{"formula": "non-crystalline SiO2 layer over a non-crystalline InGaZnO4 underlayer", "case": "added N atom (bonded to 1 Si at 1.69 Å, 1 Ga at 1.90 Å and 1 In at 2.09 Å; 0.9 Å into the amorphous InGaZnO4 from the interface) at an O vacancy with added N (charge -1; 0.9 Å into the amorphous InGaZnO4 from the interface) in a stack", "xc": "PBEsol ΔSCF on HSE06 geometries", "remark": "atoms' shifts narrowly missed their lab check; one small model of the interface", "N 1s peak position (binding energy, amorphous InGaZnO4 VBM at zero, calibrated to one experimental peak) [eV]": 394.33}